{"formula": "cubic strontium chloride", "xc": "PET-MAD-S 1.6 (machine-learned potential)", "formation energy [eV per atom]": -2.9, "experiment": "formation enthalpy = -828.4 kJ/mol (298 K)"}
{"formula": "Mg2ZnO3", "sg": "Immm", "xc": "LDA", "remark": "doubtful: it includes the strain energy of another functional's geometry", "formation energy [eV per atom]": -2.6}
{"formula": "Ta3NbAl4", "sg": "Pm", "xc": "MACE-MPA-0 (machine-learned potential)", "formation energy [eV per atom]": -0.2}
{"formula": "In2AlGaSe4", "sg": "C2", "xc": "r2SCAN", "formation energy [eV per atom]": -0.7}